BeZnS2 in P-4m2 was studied in RPA@r2SCAN, where its formation energy referenced to the F-43m phases of ZnS and BeS equals 34.74 meV per atom.